Formula, Space group, Case, Method, Lattice thermal conductivity along [001] at 700 K obtained by solving the BTE with r2SCAN force constants [W/m-K]
GaZnAsS, "R3m, rhombohedral", temperature: 700, r2SCAN+rVV10, 7.90